First-principles data

| formula | space group | functional | remark | result |
|---|---|---|---|---|
| L21 Ru2MnSn | - | r²SCAN | not the ground state | density of states within about 0.2 eV of the Fermi level 0.790 states/eV per atom; mean Fermi velocity 3.102 10⁵ m/s; spin polarisation near the Fermi level 83.86 %; shear modulus (Hill average) 102.9 GPa; Young's modulus (Hill average) 264.2 GPa; elastic constant C11 306.2 GPa |
| LiRuIn2 | Fm-3m | r²SCAN | - | density of states within about 0.2 eV of the Fermi level 0.487 states/eV per atom; mean Fermi velocity 6.627 10⁵ m/s |